Compound  Space group  System  Theory  Remark  Emission width at 0 K (electron capture at charge +2) [eV]
monoclinic HfO2  P21/c  interstitial Ti, net spin 0 μB at charge +2 and 1 μB at charge +1  DD-r2SCAN  the spin is unsure; a lower electronic state was found; such values missed their lab check  0.50